First-principles data

With EAM (force field), we obtain for purple gold (AuAl2) (-1.5% (111) biaxial strain) (remark: without LO-TO splitting) a top optical phonon of 199 cm⁻¹.
With r²SCAN, we obtain for Ge2 Mo1 Ni2 Pd1 (space group P4mm) (remark: without LO-TO splitting) a top optical phonon of 285 cm⁻¹.
Calculations on Pt2Cu3 (space group R-3m) (+2.4% biaxial strain in the (0001) plane) with MEAM (force field) (remark: without LO-TO splitting) yield a top optical phonon of 202 cm⁻¹.
Calculations on GeBi4Te7 (space group P-3m1) (-1% biaxial strain in the (0001) plane) with r2SCAN+rVV10 (remark: without LO-TO splitting) yield a top optical phonon of 156 cm⁻¹.
Calculations on Nb1 Pt3 (space group Pm-3m) (-0.5% (001) biaxial strain) with HSE (remark: without LO-TO splitting) yield a top optical phonon of 169 cm⁻¹.
Calculations on S1 Se5 Sn3 (space group R3) ([1-100], [11-20] shear strain component = +3.6%) with rVV10 (remark: without LO-TO splitting) yield a top optical phonon of 261 cm⁻¹.
With GGA-PBEsol, we obtain for As2 Hg3 In3 P1 Se3 (space group Cm) (+4.5% biaxial strain in (010), no Poisson relaxation) (remark: without LO-TO splitting) a top optical phonon of 279 cm⁻¹.
Calculations on Hg1 Se2 Te4 Zn5 (space group P3m1) with r²SCAN (remark: without LO-TO splitting) yield a top optical phonon of 227 cm⁻¹.
With GGA-PBEsol, we obtain for Cu2 S2 Si1 Te1 (space group Imm2) (under an applied pressure of 8 GPa) (remark: without LO-TO splitting) a top optical phonon of 561 cm⁻¹.
With PET-OMAD-S (machine-learned potential), we obtain for Cu2 Ga1 Mg1 (space group Fm-3m) (remark: without LO-TO splitting) a top optical phonon of 281 cm⁻¹.
Calculations on Ca1 In1 Mg1 Sc1 (space group F-43m) with PET-OMAD-S (machine-learned potential) (remark: without LO-TO splitting) yield a top optical phonon of 225 cm⁻¹.
With r²SCAN, we obtain for Ba1 P2 S8 Ti1 (space group P-3) (+4.5% biaxial strain in (0001), no Poisson relaxation) (remark: without LO-TO splitting) a top optical phonon of 600 cm⁻¹.